TASK gives a single arsenic vacancy near the interface of fully strained In₀.₅Al₀.₅As on (001)-oriented In₀.₅Ga₀.₅As (at a depth of 2.2 Å in the In₀.₅Al₀.₅As from interface 1, with 2 Al + 2 In as nearest neighbors) (remark: one site in one model; the defect moves or rebonds away from this site; includes a wider rearrangement of the stack; not converged with the cell's size; the same calculation in HSE06 missed its lab check) an effective Hubbard correlation energy U of the defect at charge -2 of -0.30 eV. DD-r²SCAN predicts that a vacancy on the tellurium sublattice in zinc blende cadmium(II) telluride [F4̄3m] (ground-state structure at each charge state q) (remark: not checked against measurements) has a relaxation volume in charge state 0 of -23.7 Å^3, a minimum dE_f/dε over defect orientations for biaxial tensile strain in the (001) plane, charge state 0 of 25 meV/%, a max. slope of formation energy vs. (001) biaxial tensile strain across orientational variants of the defect, charge 0 of 72 meV/%, a rate of change of the formation energy with uniaxial-stress tensile strain along [110], q = 0, lowest value over orientations of 6 meV/% and a dE_f/dε for uniaxial stress ∥ [110] (ε > 0 in tension, q = 0, max. over orientations) of 66 meV/%. r²SCAN+rVV10 predicts that the reaction O-SiH2I* + O → O-SiHI* + OH (hydrogen abstraction by a radical; following O-H* + SiH2I2 → O-SiH2I* + HI; the grafted Si is bonded to one O of the surface) on (101) face of α-cristobalite (SiO₂) bearing 4.9 single silanols (≡Si–OH) per square nanometre (periodic cell with a 1.63 nm² cross section) has a shift in the cell's dipole toward the vacuum after the step and purge of any gaseous product, referenced to the pre-step surface of 0.01 e Å. r²SCAN ΔSCF on r²SCAN+rVV10 geometries gives a surface Ga atom (bonded to 5 O; 1.7 Å below the adsorbate-free surface's top heavy atom) beside reacted AlMe2Cl (split into CH3AlCl (on Ga and O) and CH3 (on Ga)) on bare β-Ga2O3(010) (coverage 0.73 per nm²) (remark: its lab check passed, but had no case like this; the surface is metastable, as it has a lower form; its calibration, in a metal, may not carry over; other products may be lower) a Ga 2p3/2 BE (vs. E_vac of the adsorbate-free surface, one-point calibration to experiment) of 1123.59 eV.